DFT results

When the aqueous conversion of [La(H3SiO4)(H2O)7]²⁺ (square antiprismatic, singlet, ligand bound by 1 O, protonated at O ×3) to [La(H3SiO4)(H2O)5]²⁺ (octahedral, singlet, ligand bound by 1 O, protonated at O ×3) (balanced by liquid water; ligand, in any protonation state: silicate) is calculated with PBE0-D3(BJ)/SMD//B3LYP-D4 with no outer waters (remark: not checked against measurements), the ΔG° at 25 °C is 9.2 kJ/mol.
We ran r2SCAN + Kubo-Greenwood on PBEsol geometries on randomly distributed substitutional Ir on Al sites in AlIr [Pm-3m] (mean over directions with stationary atoms, defect-to-lattice-site ratio 2.8:100, or 6% of the aluminum positions) (remark: not checked against measurements; spin-orbit coupling, which is left out, would probably raise it; a cell changed shape, which a film might not allow) and found that its residual resistivity ρ0 is 128 μΩ-cm and its residual electrical resistivity normalized by defect concentration is 45 μΩ cm per % of sites.
We ran transition-state theory on rev-vdW-DF2//r2SCAN+rVV10 on the reaction Hacac → acac* + H* (by O-H scission; Hacac = acetylacetone (enol)) on pristine W(110) (lateral cell area 1.13 nm², under 10 Pa of gas) (remark: this method missed its lab check on sticking probabilities; with estimated vibrations) and found that its log10 of net reaction events per site per second at 150 °C, disregarding competing reactions is 3.7, its log10 of net reaction events per site per second at 250 °C, disregarding competing reactions is 4.3, its log10 of net reaction events per site per second at 350 °C, disregarding competing reactions is 4.3 and its log10 of net reaction events per site per second at 450 °C, disregarding competing reactions is 4.3.
When an inhibitor layer of bis(dimethylamino)dimethylsilane (bound by SiMe2(NMe2)2 → SiC6H17N2* + ½ H2) on pristine Pt(111) (A = 1.67 nm² per cell) is calculated with rev-vdW-DF2//r2SCAN+rVV10 (remark: r2SCAN+rVV10 missed its lab check on layers' densities and losses; another form might fill its gaps), the reaction energy per added molecule from 0.6 to 1.2 per nm² is -0.97 eV and the reaction energy per added molecule from 1.2 to 1.8 per nm² is -0.33 eV.
When the reaction SiHF3* → SiF3* + H* on Mo(111) is calculated with optB88-vdW//rev-vdW-DF2 (remark: the same calculation in rev-vdW-DF2 missed its lab check; it probably has a faster way to split; no saddle was found on the path), the energy barrier of the proposed pathway from the adsorbed reactant is 0.07 eV and the barrier along the proposed path, relative to the gas-phase reactant is -0.32 eV.
We ran DD-PBE0 on HSE06 geometries on substitutional Mg on the Zn site adjacent to interstitial O in ZnGaInO₄ [P2/m] (Ga and Zn ordered in rows, charge +1, spin 1/2, about Cs symmetry, nucleus: Ga with 5 O at 1.86 to 2.21 Å, 3.57 Å from the atom with the most spin, mean of 2 alike) and found that its CQ(⁶⁹Ga) is 16.2 MHz and its Voronoi atomic spin population ρ is -0.001 electrons.
We ran DFT-PBEsol on Al2CuMg [Cmcm] (r2SCAN structure, axes a < c < b) and found that its ρ₀λ product along a (constant mean free path approximation) is 11.1 ×10⁻¹⁶ Ω m², its ρ₀λ product along b (constant mean free path approximation) is 15.9 ×10⁻¹⁶ Ω m², its c-axis ρ₀λ figure of merit in the constant-mean-free-path approximation is 10.4 ×10⁻¹⁶ Ω m² and its resistivity scaling figure of merit ρλ (constant-λ approximation, from orientation-averaged σ) is 12.0 ×10⁻¹⁶ Ω m².
We ran DFT (r2SCAN) on a Ge interstitial in α-Al₂O₃ [R-3c] (ground-state configuration along the migration path) (remark: a rival form or path lies close; not checked against measurements) and found that its relaxation volume at charge +4, Fermi level at the top of the valence band is 17.9 Å³ and its Ω_rel for q = +4 with EF at the conduction-band minimum is 49.7 Å³.
We ran DFT (r2SCAN) on an O atom (bonded to 3 Ga; 2.80 Å from the defect) at interstitial H (charge -1; as H on metal; nearest metals Ga at 1.6 Å, Ga at 2.1 Å, Ga at 2.9 Å, Zn at 3.1 Å and Zn at 3.2 Å) in amorphous ternary oxide containing gallium and zinc in a mole ratio of 2 to 1 (remark: not checked against measurements; a learned potential made the glass; usually not the lowest form at this charge; includes a lasting rearrangement of the glass; without the cell's charged background, about 0.2 eV higher per unit of positive charge; with the core hole its sign may differ) and found that its initial-state O 1s core-level binding energy shift relative to the O average in the defect-free film is -0.18 eV and its O 1s binding energy shift in the initial-state approximation, relative to the same atom without the defect is -0.25 eV.
We ran r2SCAN-D4//ωB97X-D3(BJ) on the gas-phase dissociative electron attachment e⁻ + AlEt3 → AlEt2⁻ + C2H5 (remark: not checked against measurements) and found that its thermochemical onset at 0 K is 2.12 eV.
We ran r2SCAN + one-dimensional multiphonon theory with HSE06 coupling on substitutional Pt on the Ga site in ZB GaAs (μ_tot(q = 0) = 1 μB, μ_tot(q = -1) = 0 μB) (remark: the spin is unsure; a lower electronic state was found; from an extrapolated curve; other routes probably dominate; such values missed their lab check badly, and real capture can be far faster) and found that its electron trapping cross-section at 300 K, direct multiphonon mechanism, trap charge 0 before capture is 1.9e-21 cm² and its direct multiphonon-emission cross section for valence-band hole capture at 300 K, q = -1 is 7.4e-18 cm².
When an O atom (bonded to 2 In and 2 Zn at 1.99 to 2.29 Å) in amorphous oxide with a metal composition of In:Ga:Zn = 5:1:6 (defect-free, melt-quenched sample 1) is calculated with DFT (r2SCAN) (remark: such values missed their lab check; a learned potential made the glass), the ¹⁷O quadrupole coupling C_Q (eQV_zz/h) is -2.67 MHz and the ηQ is 0.46.
When polar orthorhombic (Pca21) HfO2 with Mg on 6.25% of the cation sites and compensating vacancies on 3.12% of the O sites ((001) film at 0% biaxial strain, one quasi-random Hf30Mg2O62 cell, single domain, axis 1 the long one and 3 along the polarization as counted from fluorite) is calculated with DFT (r2SCAN) (remark: not checked against measurements), the elastic tensor component C44 is 80 GPa, the elastic tensor component C55 is 79 GPa and the elastic tensor component C66 is 109 GPa.
We ran transition-state theory on r2SCAN+rVV10 (no better than guessing on published processes) on the initial uptake of bis(ethylbenzene)molybdenum after the inhibitor pyridine (100 Pa; a layer with a one-molecule gap in each cell wherever it stays) on bare TiN(100) surface versus an amorphous Al₂O₃ surface with 7.2 OH per nm² (10 Pa precursor partial pressure) (remark: this method missed its lab check on sticking probabilities; first steps on ideal surfaces, not a film's selectivity; one patch of a glass that a learned potential made; the limits are for a further step that takes 1 s or no time; the slab has a lower form; this approach missed its lab check on selectivity; uptake on Al2O3 may be too low; uptake on TiN(100) is rough) and found that its lower limit of log10 of the uptake rate on TiN(100) over that on Al₂O₃ at 250 °C is -10.3, its lower limit of log10 of the uptake rate on TiN(100) over that on Al₂O₃ at 350 °C is -8.5, its log10(r_TiN(100)/r_Al₂O₃) upper bound (250 °C) is -7.5 and its log10(r_TiN(100)/r_Al₂O₃) upper bound (350 °C) is -4.0.
We ran DFT (r2SCAN) on an O atom (bonded to 3 In and 1 Ga at 1.95 to 2.37 Å) in amorphous oxide with a metal composition of In:Ga:Zn = 3:2:1 (defect-free, melt-quenched sample 1) (remark: such values missed their lab check; a learned potential made the glass) and found that its ¹⁷O quadrupole coupling C_Q (eQV_zz/h) is 2.16 MHz and its ηQ is 0.78.
We ran DD-PBE0 on r2SCAN geometries on an extra Al atom in amorphous SiO₂ with one OH group per six Si (EF halfway between the valence and conduction band edges) (remark: not checked against measurements; the glass is a bond-switching model) and found that its thermodynamically stable charge state is 1 e.